DFT results

Compound  Symmetry  System  Functional  Remark  Result
Mn2SbBi  R-3m, #166  on the lattice of Sc2SbBi  DFT (r2SCAN)  -  density of states within about 0.2 eV of the Fermi level 0.311 states/eV per atom; mean Fermi velocity 8.404 10⁵ m/s; spin polarisation near the Fermi level 64.41 %; shear modulus (Hill average) 19.24 GPa; Young's modulus (Hill average) 48.74 GPa; elastic constant C11 59.80 GPa
PtMoSe3Te  Pm, #6  -  DFT (r2SCAN)  -  density of states within about 0.2 eV of the Fermi level 0.506 states/eV per atom
LaVMnP2  I-4m2, #119  -  hybrid DFT (HSE06)  doubtful  density of states within about 0.2 eV of the Fermi level 0.273 states/eV per atom; spin polarisation near the Fermi level 15.22 %; largest spin moment on one atom 3.624 μB
TaCrIr6  P4/mmm, #123  -  DFT-PBEsol  -  density of states within about 0.2 eV of the Fermi level 0.652 states/eV per atom; spin polarisation near the Fermi level 39.73 %; largest spin moment on one atom 1.589 μB; magnetocrystalline anisotropy (positive for an easy axis) -0.290 meV/atom; magnetocrystalline anisotropy per volume (positive for an easy axis) -3.296 MJ/m³; orbital moment of the most magnetic element 0.023 μB
alpha-MoB2  P6/mmm  +3% biaxial strain in the (11-20) plane  DFT-PBEsol  -  density of states within about 0.2 eV of the Fermi level 0.515 states/eV per atom; mean Fermi velocity 6.211 10⁵ m/s; energy relative to the unstrained cell 29.55 meV/atom; mean in-plane stress, positive in tension 17.50 GPa
W6PtCu  P4/mmm, #123  -  mTASK  -  density of states within about 0.2 eV of the Fermi level 0.505 states/eV per atom
Hf2Ga2C  R-3m, #166  -  DFT-PBEsol  -  density of states within about 0.2 eV of the Fermi level 0.441 states/eV per atom
NbS  P-6m2, #187  +0.75% biaxial strain in the (0001) plane  SG4  -  density of states within about 0.2 eV of the Fermi level 0.599 states/eV per atom; mean Fermi velocity 5.844 10⁵ m/s; energy relative to the unstrained cell 1.585 meV/atom; mean in-plane stress, positive in tension 2.421 GPa
NbPt8  I4/mmm  -  DFT-PBEsol  -  density of states within about 0.2 eV of the Fermi level 0.868 states/eV per atom
YZnSn  P6_3/mmc, #194  +1% biaxial strain in the (0001) plane  hybrid DFT (HSE06)  -  density of states within about 0.2 eV of the Fermi level 0.412 states/eV per atom; mean in-plane stress, positive in tension 1.388 GPa
NpPd2Si2  I4/mmm, #139  -  r2SCAN-L  not the ground state  density of states within about 0.2 eV of the Fermi level 0.889 states/eV per atom; spin polarisation near the Fermi level 21.85 %; largest spin moment on one atom 3.631 μB
InHfZr2N4  P2/m, #10  -  DFT-PBEsol  -  density of states within about 0.2 eV of the Fermi level 0.329 states/eV per atom; shear modulus (Hill average) 124.4 GPa; Young's modulus (Hill average) 318.2 GPa; Poisson's ratio (Hill average) 0.279; longitudinal speed of sound in a polycrystal 6.625 km/s; transverse speed of sound in a polycrystal 3.666 km/s
Ti3GaN  Cmcm, #63  -  hybrid DFT (HSE06)  -  density of states within about 0.2 eV of the Fermi level 0.410 states/eV per atom
Hg2STe  R3m, #160  -  LDA (VWN)  -  density of states within about 0.2 eV of the Fermi level 0.091 states/eV per atom
Nb3Cu4  I4/mmm, #139  -  SCAN  -  density of states within about 0.2 eV of the Fermi level 0.632 states/eV per atom
BaLa2Ir  R-3m, #166  +0.5% biaxial strain in the (0001) plane  vdW-DF-cx  -  density of states within about 0.2 eV of the Fermi level 0.932 states/eV per atom; energy relative to the unstrained cell 0.416 meV/atom; mean in-plane stress, positive in tension 0.320 GPa